{"formula": "rhenium–thallium neutral-atom pair in isolation", "case": "lowest-energy state found, separate α and β spatial orbitals", "xc": "scalar-relativistic r²SCAN", "excess of α over β electrons at an interatomic distance of 0.45 Å": 2, "excess of α over β electrons at an interatomic distance of 0.5 Å": 0.00, "excess of α over β electrons at an interatomic distance of 0.6 Å": 0.00, "excess of α over β electrons at an interatomic distance of 0.7 Å": 0.00, "excess of α over β electrons at an interatomic distance of 0.8 Å": 0.00, "excess of α over β electrons at an interatomic distance of 0.9 Å": 0.00}